Crystal & Symmetry & Functional & Electronic density of states at the Fermi level N(E$_F$) [per eV per atom] \\
\hline
TiTa$_5$C$_3$ (titanium tantalum carbide) & C2/m, monoclinic & r2SCAN & 0.42 \\
EuNpP$_2$ (europium neptunium phosphide) & R$\bar{3}$m, rhombohedral & r2SCAN & 1.22 \\